Calculated properties

ZnLi<sub>2</sub>Br<sub>2</sub>Cl<sub>2</sub> (space group Cmm2, No. 35) / vdW-DF-cx / formation energy referenced to the P-42m phases of Li<sub>2</sub>ZnBr<sub>4</sub> and Li<sub>2</sub>ZnCl<sub>4</sub>: -0.260 meV/atom
Pt<sub>3</sub>Ir<sub>6</sub>Zr<sub>2</sub>Hf (space group C2/m, No. 12) / hybrid DFT (HSE06) / bulk modulus: 289 GPa
PtSn<sub>2</sub>Zr<sub>2</sub>S<sub>10</sub> (space group P-3m1, No. 164) / r²SCAN+D3(BJ) / lattice parameter along the a axis: 3.636 angstrom / c-axis lattice parameter: 28.74 angstrom / mass per unit volume: 4.721 g/cm3 / mean nearest-neighbour distance: 2.529 angstrom / shortest Sn–neighbor distance in the first coordination shell: 2.562 angstrom / longest Sn–neighbour distance in the first coordination sphere: 2.563 angstrom
Sb2Ga2AlN5 (space group R3m) / r²SCAN+rVV10 (remark: doubtful: it includes the strain energy of another functional's geometry) / ΔE<sub>f</sub>: -0.16 eV per atom
PtSeO<sub>4</sub> (space group I-4, No. 82) / PET-MAD-S 1.6 (machine-learned potential) / bulk modulus: 58 GPa
Rb<sub>2</sub>CAs<sub>2</sub> (space group C2/m, No. 12) / PET-OMat-S (machine-learned potential) (remark: without LO-TO splitting) / top zone-centre optical mode: 1094 cm-1
Cu<sub>2</sub>SrO<sub>2</sub> (space group I4<sub>1</sub>/amd, No. 141), -0.8% uniaxial strain along [110] / DFT-PBEsol (remark: without LO-TO splitting) / top zone-centre optical mode: 610 cm-1
SrCaHf2O6 (space group Pmc21) / DFT (r2SCAN) (remark: without LO-TO splitting) / top zone-centre optical mode: 803 cm-1
InFe<sub>2</sub>Re (space group Fm-3m, No. 225) / PBEsol+DMFT / calculated energy band gap: 0.00 eV
BeSnP2 (space group I-42d) / DFT-PBEsol / average volume per atom: 19.5 A^3/atom
SnTi<sub>3</sub> (space group Pm-3m, No. 221), +1% uniaxial strain along [111], other dimensions held / WC / electronic density of states near the Fermi level (within about 0.2 eV): 1.511 states/eV per atom
half-Heusler BiCoZr / GW (G0W0 from HSE06) / calculated energy band gap: 1.30 eV
wurtzite ZnS (space group P63mc) / DFT (LDA) / calculated direct gap E<sub>g</sub>,dir: 1.959 eV; vs measured: band gap 3.91 eV (2H, 2 K, gap at Gamma)
Ga<sub>6</sub>RhSr (space group P4/mmm, No. 123) / vdW-DF-cx (remark: doubtful: it includes the strain energy of another functional's geometry) / ΔE<sub>f</sub>: -0.47 eV per atom
NiCo<sub>3</sub>PdPt (space group R3m, No. 160) / DFT-PBEsol / calculated energy band gap: 0.00 eV
ZrTe<sub>2</sub>S (space group P2<sub>1</sub>/m, No. 11) / r²SCAN+D3(BJ) / lowest optical-branch frequency at the BZ center (negative for an imaginary mode): 50.07 cm-1